Q: What does r2SCAN meta-GGA give for the cubic Fe21Mn2B6(110) surface in #225 (Fe-terminated, with 4 Fe beneath and, on the other side, Mn2Fe7B2-terminated, with Fe beneath)?
A: The average surface formation energy is 2.54 J m-2 and the average of the principal surface stresses (mean of both faces, tension positive) is 1.9 N/m.

Q: What does r2SCAN meta-GGA give for the (111) surface of rock-salt SnAs in Fm-3m (ending in As over Sn and, on the other side, ending in Sn over As)?
A: The average surface formation energy is 0.30 J m-2 and the average of the principal surface stresses (mean of both faces, tension positive) is 0.0 N/m.

Q: What does r2SCAN meta-GGA give for the tetragonal Al8Mn4La(100) surface in #139 (Al-terminated, with Al and 4 Mn beneath and, on the other side, LaAl4-terminated, with Al beneath)?
A: The average surface formation energy is 1.41 J m-2 and the average of the principal surface stresses (mean of both faces, tension positive) is 0.4 N/m.

Task: estimate the r2SCAN meta-GGA result for the (001) surface of Sc7AsS5 in Cmcm (ending in half a plane of Sc over S and, on the other side, ending in half a plane of Sc over S and Sc).
Answer: average surface formation energy 1.15 J m-2 and average of the principal surface stresses (mean of both faces, tension positive) 0.2 N/m

Q: What does r2SCAN meta-GGA give for the tetragonal TiMgSc2(100) surface in #123 (MgTi-terminated, with 2 Sc beneath and, on the other side, terminated by 2 Sc, with MgTi beneath)?
A: The average surface formation energy is 1.41 J m-2 and the average of the principal surface stresses (mean of both faces, tension positive) is 1.0 N/m.

Q: What does r2SCAN meta-GGA give for the rhombohedral In4Ba3O9(02-27) surface in #155 (terminated by Ba2In2O4 (out of Ba3In4O7), with O beneath and, on the other side, terminated by BaIn2O3 (out of Ba3In4O7), with O beneath)?
A: The average surface formation energy is 0.90 J m-2, the offset of occupied surface levels above the VB edge is 0.20 eV, the empty surface state depth below E_C is 0.20 eV and the average of the principal surface stresses (mean of both faces, tension positive) is 0.9 N/m.

Q: What does r2SCAN meta-GGA give for the (110) surface of Cu2GeSe3 in Cc (ending in half a plane of Cu over Se and Cu)?
A: The average surface formation energy is 0.38 J m-2 and the average of the principal surface stresses (mean of both faces, tension positive) is 0.0 N/m.

Task: estimate the r2SCAN meta-GGA result for the cubic Sn3Eu(100) surface in #221 (EuSn-terminated, with 2 Sn beneath and, on the other side, terminated by 2 Sn, with EuSn beneath).
Answer: average surface formation energy 0.66 J m-2 and average of the principal surface stresses (mean of both faces, tension positive) 0.8 N/m

Task: estimate the r2SCAN meta-GGA result for the tetragonal Ag2SrGeSi(001) surface in #107 (Ge-terminated, with Sr beneath and, on the other side, terminated by 2 Ag, with Si beneath).
Answer: average surface formation energy 1.00 J m-2 and average of the principal surface stresses (mean of both faces, tension positive) -0.5 N/m

Q: What does r2SCAN meta-GGA give for the orthorhombic InNi2La(101) surface in #51 (terminated by a half-occupied layer of Ni, with In beneath and, on the other side, terminated by a half-occupied layer of Ni, with La beneath)?
A: The average surface formation energy is 1.22 J m-2 and the average of the principal surface stresses (mean of both faces, tension positive) is 1.1 N/m.

Q: What does r2SCAN meta-GGA give for the (110) surface of Ni3CdN in Pm-3m (ending in 2 Ni over NiCdN and, on the other side, ending in NiCdN over 2 Ni)?
A: The average surface formation energy is 1.95 J m-2 and the average of the principal surface stresses (mean of both faces, tension positive) is 2.1 N/m.

Task: estimate the r2SCAN meta-GGA result for the tetragonal Al5CoMn4(001) surface in #123 (Al-terminated, with Mn, Al, Mn and Al beneath and, on the other side, Mn-terminated, with Al, Mn, Al and Co beneath).
Answer: average surface formation energy 1.99 J m-2 and average of the principal surface stresses (mean of both faces, tension positive) 0.0 N/m

Task: estimate the r2SCAN meta-GGA result for the (101) surface of Ba11In6O3 in I4/mcm (ending in Ba over Ba and In2O and, on the other side, ending in 2 Ba over Ba and In).
Answer: average surface formation energy 0.58 J m-2 and average of the principal surface stresses (mean of both faces, tension positive) 0.1 N/m

Task: estimate the r2SCAN meta-GGA result for the orthorhombic TaTiN(100) surface in #62 (Ta-terminated, with Ta beneath and, on the other side, TiN-terminated, with TiN beneath).
Answer: average surface formation energy 3.27 J m-2 and average of the principal surface stresses (mean of both faces, tension positive) 3.3 N/m

Task: estimate the r2SCAN meta-GGA result for the (112) surface of CaAg2ZrF8 in I-4 (ending in F over F and F and, on the other side, ending in 3 F over CaAg2ZrF).
Answer: average surface formation energy 0.30 J m-2 and average of the principal surface stresses (mean of both faces, tension positive) 0.8 N/m

Task: estimate the r2SCAN meta-GGA result for the cubic FeV3(100) surface in #223 (V-terminated, with V2Fe beneath and, on the other side, V2Fe-terminated, with V beneath).
Answer: average surface formation energy 2.97 J m-2 and average of the principal surface stresses (mean of both faces, tension positive) 1.4 N/m